First-principles data

With LDA, we obtain for YSc2AlN4 in R3m a lowest zone-centre optic mode frequency (negative when imaginary) of 125.5 cm⁻¹.

Calculations on Al2NP in R3m with PBEsol yield a lowest zone-centre optic mode frequency (negative when imaginary) of 147.6 cm⁻¹.